Computed values

With r2SCAN+rVV10, we obtain for the band of the rock of CH3 bonded to C (the 3rd highest in wavenumber of 4 such; 2 modes per cell) at the reacting site after the step AlMe2(OiPr) → AlMe(OiPr)* + Me* on pristine Ru(0001) (in-plane cell area of 1.0 nm²) (remark: not checked against measurements; the product may have lower forms) an infrared intensity (per cell, field normal to the surface) of 1.9 km/mol.
Calculations on the band of the O-H stretch of hydrogen-bonded OH bonded to Si (the lower in wavenumber of 2 such; one mode per cell) at the reacting site after the step Mg-O-H* + Hf(NMe2)4 → Mg-O-Hf(NMe2)3* + HNMe2 (earlier: MgCp2 binds at O-H and loses Cp as CpH, then H2O replaces the grafted group's Cp with OH, releasing CpH) on α-cristobalite SiO2(101) with 4.9 single silanols per nm² (1.6 nm² cell) with PBEsol (remark: the product may have lower forms) yield a mean length of the stretching bonds of 1.046 Å.
With r²SCAN, we obtain for a Si atom occupying an Y lattice site next to a vacant O site in cubic yttrium oxide (charge +1, C1 symmetry, atom: the defect's Si, with 3 O as neighbours) a single-atom (Einstein) wavenumber (stiffest axis, with all other atoms held) of 475 cm-1, a single-atom (Einstein) wavenumber (middle axis, with all other atoms held) of 453 cm-1 and a single-atom (Einstein) wavenumber (softest axis, with all other atoms held) of 402 cm-1.
Calculations on the aqueous cleavage of the Si-Si bond of SiH2-Si on an edge of a ten-atom cage cut from silicon and capped with H, as on a (100) face (a cluster model of silicon) by water (helped by H3PO4) (3 further explicit waters, etchant at 1 mol/L, direct path with no adduct) with ωB97M-V/SMD//B3LYP-D4 (remark: this method missed its lab check) yield an electronic energy of the reactant complex relative to the separated reactants of -26.8 kJ/mol, an electronic energy of the first transition state relative to the separated reactants (Si-O forms, Si-Si breaks and 2 H transfers) of 73.9 kJ/mol, an electronic energy of the intermediate relative to the separated reactants (with the bond broken and a new group on the center) of 64.1 kJ/mol, an electronic energy of the second transition state relative to the separated reactants (2 H transfers) of 80.2 kJ/mol and an electronic energy of the product complex relative to the separated reactants of -69.7 kJ/mol.
Calculations on gaseous Ir(Me-amd)(SiH3)2(CO)2 (Me-amd: N,N'-dimethylacetamidinate) with ωB97X-D3(BJ) yield a dipole moment of 5.00 D.
Calculations on a Zn atom (bonded to 4 O at 1.95 to 2.05 Å) in non-crystalline In–Ga–Zn oxide with [In]:[Ga]:[Zn] = 2:1:3 (undefected host, quenched structure no. 5) with r2SCAN with semicore states (remark: such values missed their lab check; a learned potential made the glass) yield a quadrupole coupling C_Q of ⁶⁷Zn of 22.7 MHz.
With r²SCAN, we obtain for an O atom (bonded to 3 Ga; 2.96 Å from the defect) at an O vacancy with one H 3.8 Å away (charge -1; as H on metal; the missing O was bonded to 2 Ga and 1 Zn; the metals nearest to the vacant site are Zn at 1.7 Å, Ga at 1.8 Å, Zn at 2.1 Å, Zn at 2.4 Å and Zn at 2.8 Å) in amorphous oxide of Ga and Zn in the atomic ratio 1:2 (remark: not checked against measurements; a learned potential made the glass; metals trap two of the electrons, and in HSE06 such forms are almost never as stable as charge +1; without the cell's charged background, about 0.2 eV higher per unit of positive charge; with the core hole its sign may differ) an initial-state O 1s binding-energy shift (relative to its element's mean in the defect-free film) of 0.17 eV and an initial-state O 1s binding-energy shift (relative to the same atom without the defect) of 0.20 eV.
Calculations on a Zn atom (bonded to 5 O; 2.53 Å from the defect) at interstitial H (charge -1; as a hydroxyl; nearest metals Zn at 2.4 Å, Zn at 2.5 Å, In at 2.7 Å, In at 2.8 Å and In at 3.0 Å) in amorphous oxide of In and Zn in the atomic ratio 2:1 with LAK on r2SCAN geometries (remark: such values missed their lab check; a learned potential made the glass; metals trap two of the electrons, and in HSE06 such forms are almost never as stable as charge +1; includes a lasting rearrangement of the glass) yield a quadrupole coupling C_Q of ⁶⁷Zn of 23.0 MHz.
Calculations on aqueous [Ba(C6H5O7)(H2O)5]⁻ (distorted dodecahedral, singlet, ligand bound by 1 alcohol OH and 2 carboxyl O, protonated at coordinated alcohol O; ligand, in any protonation state: citrate) with ωB97M-V/SMD//B3LYP-D4 with no outer waters yield an intrinsic atomic orbital charge on the citrate ligand of -2.85 e, a mean intrinsic atomic orbital charge per water ligand of 0.01 e and an intrinsic atomic orbital charge on the most positive H of 0.424 e.
Calculations on platinum dialuminide (Fm-3m) (fluorite structure, [100] tension superimposed on a constant hydrostatic tension of 2 GPa, other stress components relaxed, stress and strain relative to the hydrostatic state) with PBEsol (remark: not checked against measurements; in r2SCAN an instability sets in before the peak) yield an ideal tensile strength (first peak of the true stress) of 35.9 GPa and an engineering tensile strain at the peak stress of 52.5 %.
Calculations on the etch step (*Ge)2GeBr2 + HBr(g) → (*Ge)GeBr3 + *GeH (HBr breaking the Ge-Ge back bond; once the site has reacted with 1 HBr) on Ge(111), with one H on each top Ge atom (1.25 nm² cell) with rev-vdW-DF2//r2SCAN+rVV10 (remark: not checked against measurements) yield an adsorption energy before reaction (negative if bound) of -0.28 eV and a reaction energy (from the separated reactants to the product) of -0.16 eV.
With RPBE, we obtain for titanium disilicide (Cmcm) (C49 structure with a < c < b, stretched along [010] under uniaxial stress) (remark: not checked against measurements) an engineering tensile strain at the peak stress of 23.6 %.
Calculations on the bimolecular gas-phase exchange SiHCl3 + SiF4 → SiCl3F + SiHF3 with ωB97X-D3(BJ) yield a reaction entropy at 298 K and 1 bar of 11.5 J/(mol K) and a zero-point contribution to the reaction enthalpy of -0.6 kJ/mol.
With HSE06, we obtain for Sr on Hf's site next to Ta on Hf's site in HfO2 (Pca21) (charge -2, spin 1/2, about C1 symmetry, nucleus: O with 1 Ta at 2.05 Å and 2 Hf at 2.12 to 2.16 Å, 2.05 Å from the atom with the most spin) (remark: the electron may be partly the host's own) an isotropic ¹⁷O hyperfine coupling a of 3.71 MHz, an axial ¹⁷O hyperfine coupling b (A∥ = a + 2b) of -4.18 MHz, a quadrupole coupling eQVzz/h of ¹⁷O of 2.60 MHz, a field-gradient asymmetry η of 0.25, a net spin on the atom (in its Voronoi cell) of 0.042 electrons and a net p spin on the atom (in its PAW sphere) of 0.006 electrons.
With DD-r2SCAN, we obtain for a substitutional Ge dopant next to a substitutional S dopant in silicon (net spin moment: 0 μB for charge +2, 1 μB for charge +1) (remark: such barriers missed their lab check, and real ones can be far lower) a classical capture barrier from the configuration-coordinate curves (hole capture at charge +1) of 0.16 eV and a Marcus capture barrier (hole capture at charge +1) of 0.17 eV.
With r2SCAN molecular dynamics, we obtain for one impact of a neutral 25 eV Ar atom on initially bare TiN(100), after 5.6 exchanges per nm² of N for O (incident along the normal, aimed at a point 0.1 Å from the highest Ti atom, on a line that passes 0.10 Å from Ti 0.2 Å below the top and 1.94 Å from N at the top, slab at 0 K, depths below the host's highest atom, negative above it) (remark: one trajectory, not a mean) a kinetic energy of the slab (at 44.9 fs) of 8.44 eV, a kinetic energy of the slab (at 63.5 fs) of 8.12 eV, a kinetic energy of the slab (at 81.6 fs) of 8.25 eV, a kinetic energy of the slab (at 98.6 fs) of 12.55 eV, a kinetic energy of the slab (at 114.1 fs) of 10.22 eV and a kinetic energy of the slab (at 130.9 fs) of 8.84 eV.
With binary-encounter-Bethe (BEB) theory on G0W0 levels//ωB97X-D3(BJ), we obtain for gaseous RhH(PF3)3 (name: hydridotris(trifluorophosphine)rhodium) (remark: not checked against measurements) a total electron-impact ionization cross section at 70 eV of 23.1 Å², a total electron-impact ionization cross section at 100 eV of 24.1 Å², a total electron-impact ionization cross section at 200 eV of 21.4 Å², a total electron-impact ionization cross section at 500 eV of 13.8 Å² and a total electron-impact ionization cross section at 1000 eV of 8.71 Å².
Calculations on [Cu(CN)2(H2O)]⁻ dissolved in water (T-shaped, singlet, ligand bound by 2 C; ligand, in any protonation state: cyanide) with B3LYP-D4/C-PCM with no outer waters yield a bond length from Cu to the ligand's C of 1.909 Å and a bond length from Cu to water of 2.441 Å.
Calculations on a single Au adatom at a B step (with a triangular microfacet) of Pd(111) with transition-state theory on RPBE with PBEsol's prefactor (remark: the same calculation in r2SCAN+rVV10 missed its lab check on barriers; the slab's magnetism may be an artefact; only a scale, as the barrier is under 3 kT) yield a rate per path of hopping on the terrace (250 °C) of 1.3e+11 s⁻¹ and a rate per path of hopping on the terrace (400 °C) of 2.1e+11 s⁻¹.
Calculations on SiH3Cl adsorbed on Ni/Si-terminated NiSi(111) precovered with 1.3 iPr-amd per nm² (1.54 nm² cell, iPr-amd: N,N'-diisopropylacetamidinate) with optB88-vdW//rev-vdW-DF2 (remark: the same calculation in rev-vdW-DF2 missed its lab check on clean surfaces; an adsorbed state may be short-lived) yield an adsorption energy (negative if bound) of -0.60 eV.
With HISS, we obtain for a Si dangling bond back-bonded to three C atoms near the Al2O3/4H-SiC(0001) interface (0.8 Å into the 4H-SiC from interface 1, the Si face, (0001), of 4H-SiC against Al2O3, total charge 0, reaction: Si• + NH3 → Si-NH2 + H) (remark: one path at one site in one model; an end point may not be fully relaxed; more than one step, with one saddle converged; the path dips below its start; not checked against measurements) a forward barrier of 1.00 eV.
Calculations on the O atom (of those within 4 Å) whose 1s level changes most at an O vacancy (charge 0) in non-crystalline In–Ga–Zn oxide with [In]:[Ga]:[Zn] = 10:1:1 with HSE06 ΔSCF on r2SCAN geometries (remark: not checked against measurements; a learned potential made the glass; some sites may ionize in a larger cell; some sites aren't minima in HSE06; some sites include a lasting rearrangement of the glass) yield a core-level O 1s binding-energy shift (relative to its element's mean in the defect-free film, mean over the 8 sites where it's bonded to 4 In) of -0.04 eV.
With RPBE ΔSCF on r2SCAN+rVV10 geometries, we obtain for a surface Co atom (bonded to 7 Si, and to Cl of the adsorbate; 0.5 Å below the adsorbate-free surface's top heavy atom; one of 2 alike) beside reacted SnCl4 (split into Cl2Sn (on Co and Si) and 2 × Cl (on Co and Si)) on CoSi2(111) (bare, Si-Co-Si termination) (coverage 0.91 × 10¹⁴ cm⁻²) (remark: its lab check passed, but had no case like this; other products may be lower) a core-level Co 2p3/2 binding-energy shift (relative to the substrate's own line) of -0.23 eV.
Calculations on cation-codoped polar orthorhombic Hf0.5Zr0.5O2 containing Al (6.25% of cation sites) and Ta (6.25% of cation sites) ((001) film, -2% biaxial strain, Hf14Zr14Al2Ta2O64 SQS cell, homogeneous polarization switching with polar and spacer layers interchanged) with r2SCAN+rVV10 (remark: this method missed its lab check; real films switch at far lower fields) yield an intrinsic coercive field from the path's steepest slope (forward) of 15.3 MV/cm and an intrinsic coercive field from the path's steepest slope (backward) of 13.3 MV/cm.
With RPBE on rescaled r2SCAN geometries, we obtain for a freestanding 2.95-nm-thick (110)-oriented thin film of titanium aluminide (P4/mmm) (four-atom-cell indexing, 21 atomic layers, symmetric Al termination, T = 300 K, current direction [1-10]) (remark: not checked against measurements; functionals differ widely on its moments) a ballistic conductance per width (Fermi level shifted by -0.2 eV) of 27.9 G₀/nm, a ballistic conductance per width (Fermi level shifted by -0.1 eV) of 28.4 G₀/nm, a ballistic conductance per width (Fermi level shifted by +0.1 eV) of 27.5 G₀/nm and a ballistic conductance per width (Fermi level shifted by +0.2 eV) of 26.3 G₀/nm.
Calculations on a complex of hydrogen with silicon-site phosphorus close to where Al2O3 meets (001)-oriented Si (interface 1 (Al2O3 on the upper Si(001) face), 3.2 Å into the Si) with r²SCAN (remark: one site in one model; one charge is only metastable; the passivant doesn't stay bonded at the defect; the same calculation in HSE06 missed its lab check) yield a transition level above valence band of Si (+2/+1) of -0.10 eV, a transition level above valence band of Si (+2/0) of -0.12 eV and a transition level above valence band of Si (+1/0) of -0.13 eV.
Calculations on O_i defect in amorphous Ga-Zn oxide, cation ratio Ga:Zn = 1:5 (site where the 0 charge state forms a peroxide anion, one O coordinated to three Zn at 2.02, 2.03 and 2.10 Å, the other to two Zn at 1.96 and 2.16 Å) with r²SCAN (remark: a learned potential made the glass; not checked against measurements, and a related check on crystals missed; a single hole may be bound too weakly; one site in one model; includes a lasting rearrangement of the glass) yield a transition level below conduction band (0/-1) of 1.02 eV and a transition level above valence band (0/-1) of 0.26 eV.
Calculations on tin-doped BAs (F-43m) with a dopant concentration of 5.7×10²⁰ atoms/cm³ (1.56% of the boron replaced) (neutral dopants in a periodic supercell, undoped r2SCAN lattice parameters, without SOC) with r²SCAN (remark: not checked against measurements) yield a number of free electrons per dopant of 1.
Calculations on an In atom (bonded to 5 O and 1 H; to 5 O without the defect; 2.28 Å from the defect) at interstitial H (charge -1; as H on metal; nearest metals In at 1.9 Å, In at 2.0 Å, In at 2.3 Å, Ga at 3.2 Å and In at 3.3 Å) in amorphous oxide of In and Ga in the atomic ratio 2:1 with r²SCAN (remark: not checked against measurements; a learned potential made the glass; usually not the lowest form at this charge; without the cell's charged background, about 0.2 eV higher per unit of positive charge; with the core hole its sign may differ) yield an initial-state In 1s binding-energy shift (relative to its element's mean in the defect-free film) of 0.00 eV and an initial-state In 1s binding-energy shift (relative to the same atom without the defect) of -0.08 eV.
With r2SCAN on HSE06 geometries, we obtain for a La atom occupying a Hf lattice site next to a Mg atom occupying a Hf lattice site in HZO (Pc) (polar orthorhombic phase, Hf and Zr in alternate (001) planes, charge 0, spin 1/2, about C1 symmetry, nucleus: O with 2 Zr at 2.03 to 2.04 Å and 1 La at 2.36 Å, 2.61 Å from the atom with the most spin) (remark: a lower, rearranged state exists) a quadrupole coupling eQVzz/h of ¹⁷O of 0.93 MHz and a net spin on the atom (in its Voronoi cell) of 0.038 electrons.
Calculations on an O atom (of a hydroxyl; neighbours In at 2.10 Å (which has 6 O), In at 2.27 Å (6 O), In at 2.48 Å (7 O); H at 0.973 Å; 0.97 Å from the defect) at interstitial H (charge +1; as a hydroxyl; nearest metals In at 2.4 Å, In at 2.4 Å, In at 2.5 Å, In at 2.7 Å and In at 3.5 Å) in non-crystalline In2O3 with r²SCAN (remark: such values missed their lab check; a learned potential made the glass; the structure isn't a minimum in HSE06) yield a quadrupole coupling C_Q of ¹⁷O of -5.73 MHz and a field-gradient asymmetry η of 0.64.
Calculations on an O atom (bonded to 2 In and 2 Ga; 3.13 Å from the defect) at an O vacancy holding one H (charge +1; as H on metal; the missing O was bonded to 1 In, 1 Ga and 1 Zn; nearest metals Ga at 1.8 Å, In at 2.1 Å, Zn at 2.3 Å, Ga at 3.1 Å and In at 3.7 Å) in amorphous In-Ga-Zn oxide (In:Ga:Zn = 3:2:1) with r²SCAN (remark: not checked against measurements; a learned potential made the glass; without the cell's charged background, about 0.2 eV higher per unit of positive charge; with the core hole its sign may differ) yield an initial-state O 1s binding-energy shift (relative to its element's mean in the defect-free film) of 0.00 eV and an initial-state O 1s binding-energy shift (relative to the same atom without the defect) of 0.13 eV.